## reaction Ru(C2H5)Cp(CO)2* → Ru(C2H5)(CO)2* + (Cp)* on Ru(10-15) precovered with 11.8 H per nm², 1.69 nm² cell
RPBE//rev-vdW-DF2 results
remark: the barrier may be too high, as the path starts above the reactants' lowest state; DFT didn't follow the whole path; it binds differently on the clean surface; the clean surface's value is doubtful
transition-state destabilization relative to the clean surface, both energies referenced to the gas (positive = less stable): 2.32 eV

## reaction AlH3(N(CH3)3)* → AlH3* + N(CH3)3* on Ir(111) precovered with 1.9 hfac per nm², 1.61 nm² cell, hfac: hexafluoroacetylacetonate
RPBE//rev-vdW-DF2 results
remark: the barrier may be too high, as the path starts above the reactants' lowest state; only an estimate, as no saddle converged; the clean surface's value is doubtful; the clean surface's cell may differ in width; further bonds break past the saddle
transition-state destabilization relative to the clean surface, both energies referenced to the gas (positive = less stable): 1.14 eV